Simulation summary

Crystal; Symmetry; System; Method; Remark; E_ads(dissociated H2O, adjacent fragments, RPBE) [eV]
V2AlN; P63/mmc; (10-10) surface plane; RPBE; on (10−10), O next to V, H to Al and V; -0.61
D022 TaGa3; -; (112) surface plane; RPBE; on (112), next to Ta; -0.59
La3Bi2Te; Immm; (010) surface plane; RPBE; on (010), next to La; -0.56
AgMg3O4; Pm-3m; (100) surface; RPBE; on the MgO side of (100), nearest to Mg and O; -0.34
Ti3Re2Ga; P4/mmm; (001) surface plane; RPBE; on the Ti side of (001), nearest to Re and Ti; -2.03
ZrNb3C4; R-3m; (01-18) surface plane; RPBE; on (01−18), O next to Zr, H to C; -0.63
rock-salt HfN; Fm-3m; (100) surface; RPBE; on (100), O next to Hf, H to N; -0.37
ScNbNi6; P63/mmc; (0001) surface plane; RPBE; on the ScNi3 side of (0001), O next to Sc, H to Ni; -1.01
Ti3V3Ge5; C2/m; (100) surface; RPBE; on (100), O next to Ti, H to Ti and V; -1.90
La3Ag4Si4; Immm; (114) surface plane; RPBE; on (114), O next to Ag and La, H to La and Si; -0.94